Calculated properties

## gas-phase dissociative electron attachment e⁻ + CH2tBu → CH3C(CH)(CH3)2 + H⁻, parent molecule: neopentyl radical
PBE0-D3(BJ)//ωB97X-D3(BJ) results
remark: not checked against measurements; a ground state's spin is unsure
0 K thermochemical threshold energy: 3.93 eV